Calculated properties

Within r²SCAN+rVV10, CsSrZnCl5 (space group C2/c) is found to have a principal EFG component V_zz at the Cs site of 7.45 ×10²¹ V/m², a η_Q(Cs) of 0.77, a Cs quadrupolar coupling constant C_Q (absolute value) of 0.618 MHz, a max. NQR freq. (Cs) of 0.124 MHz, a principal EFG component V_zz at the Sr site of -7.62 ×10²¹ V/m² and a η_Q(Sr) of 0.44.
Within r²SCAN shifted to the HSE06 gap, Rb3BeH5 (space group I4/mcm) is found to have a refractive index n (λ → ∞) of 1.64, an ion-clamped dielectric constant of 2.67, a 589 nm refractive index of 1.67, an optical birefringence (λ → ∞) of 0.010, a birefringence (λ = 589 nm) of 0.011 and an Abbe number (ν_d) of 28.
Y2NiSb (space group Pnma) was studied in r²SCAN, where its on-site magnetic moment m_Ni equals 0.10 μ_B.
Within r²SCAN, TiTa2Pd (space group P4mm) is found to have a number of 3d electrons per titanium atom in filled states of 2.8, a mean energy of the filled titanium 3d states measured from the Fermi level of -1.56 eV, a number of 5d electrons per tantalum atom in filled states of 4.0, a mean energy of the filled tantalum 5d states measured from the Fermi level of -2.12 eV, a number of 4d electrons per palladium atom in filled states of 9.2 and a mean energy of the filled palladium 4d states measured from the Fermi level of -4.06 eV.